Computed values

Calculations on the aqueous cleavage of the Si-N bond of Si(OH)-NH at a corner of the cage Si4(NH)6, whose other corners bear H (a cluster model of silicon nitride) by HF with H3O⁺ (3 further explicit waters, etchant at 1 mol/L, its parts already together, an alternative to the lowest path found, associative path) with ωB97M-V/C-PCM//B3LYP-D4 (remark: this method missed its lab check; ωB97M-V's Si-N barriers are far below those from measured etch rates) yield a Gibbs free energy barrier at 25 °C (largest rise from the reactants or any preceding minimum) of 18.0 kJ mol⁻¹.
With r²SCAN+rVV10, we obtain for the reaction Ru(dmbd)(CO)3 → Ru(dmbd)(CO)2* + CO* (Ru(dmbd)(CO)3 = tricarbonyl(2,3-dimethylbutadiene)ruthenium) at a full inhibitor layer of trimethoxy(propyl)silane (bound by Si(nPr)(OMe)3 → SiC6H15O3* + ½ H2; 1.9 per nm²), less one molecule per cell, on bare (0001) face of ruthenium (1.57 nm² cell) (remark: not checked against measurements; from a constrained structure, not a true saddle) an apparent barrier (transition state vs. separated reactants) of -3.85 eV.
Calculations on the reaction O-H* + HfCpCl3 → O-HfCl3* + CpH (HfCpCl3 = trichloro(cyclopentadienyl)hafnium) at a full inhibitor layer of (dimethylamino)trimethylsilane (bound by SiMe3(NMe2) + H* → SiC3H9* + C2H7N; 2.8 per nm²) on a-SiO2 with a surface OH coverage of 4.1 per nm² (1.45 nm² cell) with rev-vdW-DF2//r²SCAN+rVV10 (remark: not checked against measurements; a higher saddle may lie on the way; one patch of a glass that a learned potential made; the slab has a lower form) yield an apparent barrier (transition state vs. separated reactants) of 2.44 eV, an activation energy from the adsorbed state of 2.92 eV and a transition-state energy difference between the inhibited and uninhibited surfaces (inhibited − uninhibited, each at its best site) of 2.27 eV.
Calculations on the reaction BH2* → BH* + H* (decomposition of an adsorbed fragment; the group's H moves to a surface Si atom that is three or more bonds from its site, and its B atom bonds to a surface Si atom that is two bonds from its site) at the two atoms of one dimer (Si-BH2 and Si-H) on clean Si(001)-(2×1) apart from the reaction site (2.36 nm² cell) with rev-vdW-DF2//r²SCAN+rVV10 (remark: r2SCAN+rVV10 missed its lab check on barriers; a bare dimer is flat rather than buckled in some state; a spin crossing wasn't calculated; a structure isn't fully relaxed; its electronic state is in doubt; the surface rearranged as it relaxed) yield an activation energy of 1.80 eV and an energy barrier of the reverse step of 2.05 eV.
With rev-vdW-DF2, we obtain for *SiHCl → *SiH + *Cl over Mo(321) (remark: this method missed its lab check) an activation energy from the adsorbed reactant of 0.07 eV.
Calculations on a neutral Ne atom interacting with a neutral Hg atom in vacuum (lowest electronic state found, relative to the separate atoms) with scalar-relativistic MP2 (remark: not checked against measurements) yield an E_int at R = 0.25 Å of 7694.6 eV, an E_int at R = 0.3 Å of 4936.6 eV, an E_int at R = 0.35 Å of 3325.8 eV, an E_int at R = 0.4 Å of 2332.4 eV, an E_int at R = 0.45 Å of 1678.6 eV and an E_int at R = 0.5 Å of 1227.8 eV.
Calculations on the reaction O(surface) + Br2(g) → 2 Br(surface) + 1/2 O2(g) on clean (101) surface of anatase TiO2 with 1.7 O nm⁻² exchanged for Br at a ratio of 2 Br per O (1.16 nm² cell) with r²SCAN+rVV10 (remark: not checked against measurements) yield a ΔE_r averaged over coverage from 0 to this value of 0.33 eV.
With r²SCAN+rVV10, we obtain for TiO2:Hf (rutile, 1 Hf_Ti in 8 f.u.) ((101) film clamped to the lattice of SnO2, space group P1) (remark: not checked against measurements; for one orientation of the dopants) a Hf effective coordination number of 6, a largest deviation of Hf from its ideal lattice site of 0.03 Å and a largest deviation of O from its ideal lattice site of 0.14 Å.
With scalar-relativistic MP2, we obtain for a neutral Ti atom interacting with a neutral Co atom in vacuum (lowest electronic state found, head-on collision, by centre-of-mass energy) (remark: not checked against measurements; far from CCSD(T), as second order isn't enough) a minimum approach distance at an energy of 30 eV of 1.069 Å.
With r²SCAN+rVV10, we obtain for a free-standing (011) film of 8 cation layers cut from monoclinic (P21/c) ZrO2 (with 3 NH3 taken up on each face per 38 Å² cell) (remark: not checked against measurements) a surface energy (mean of both faces, relative to the crystal and free NH3 at 0 K) of 0.32 J/m2, a total energy referenced to the bulk monoclinic (P21/c) crystal and isolated NH3 molecules at T = 0 K of 95.9 meV per cation and an average adsorption energy E_ads per NH3 molecule, referenced to the clean slab (negative if favourable) of -1.166 eV.
With r²SCAN-D4//ωB97X-D3(BJ), we obtain for gaseous NBr3 (name: nitrogen tribromide) (remark: this method's mean absolute error is over its lab check's limit) a vertical IP of 9.47 eV.
With DFT (PBEsol), we obtain for wurtzite ZnO with Mg on 75% of the cation sites (stress-free, one quasi-random Mg36Zn12O48 cell) (remark: not checked against measurements) a lattice parameter a of 3.274 Å and a cell length c of 5.106 Å.
With hybrid DFT (HSE06), we obtain for V_{C} in 3C-silicon carbide (F-43m, cubic) (3C polytype, charge +1, spin 1/2, about Cs symmetry, nucleus: Si with 4 C at 1.87 to 1.88 Å, 4.5 Å from the atom with the most spin, mean of 4 alike) a site spin magnetisation (Voronoi-cell integration) of 0.004 electrons, a s-orbital spin population in the atom's PAW sphere of 0.001 electrons and a site-projected net spin of p character (PAW sphere) of 0.001 electrons.
Calculations on interstitial O in a stack of amorphous HfO2 between W(110) electrodes (3.4 Å inside the electrode from interface 1, 8.8×10¹³ per cm²) with LAK (remark: one site in one model; includes a wider rearrangement of the stack; only its sign was checked against measurements) yield an electron Schottky barrier shift (positive if the effective work function rises) of -0.06 eV.
Calculations on TiI3/γ-TiAl(110) (Al-terminated) with optB88-vdW//rev-vdW-DF2 (remark: the same calculation in rev-vdW-DF2 missed its lab check) yield an E_ad (negative = bound) of -3.04 eV and an E_form (ref. Ti(s), HI(g), H2(g)) of -5.66 eV.
With scalar-relativistic CCSD(T), we obtain for a neutral O atom interacting with a neutral Mo atom in vacuum (lowest electronic state found, head-on collision, by centre-of-mass energy) (remark: not checked against measurements) a minimum approach distance at an energy of 1 eV of 1.298 Å, a minimum approach distance at an energy of 3 eV of 1.260 Å, a minimum approach distance at an energy of 10 eV of 1.167 Å, a minimum approach distance at an energy of 30 eV of 1.022 Å, a minimum approach distance at an energy of 100 eV of 0.827 Å and a minimum approach distance at an energy of 300 eV of 0.643 Å.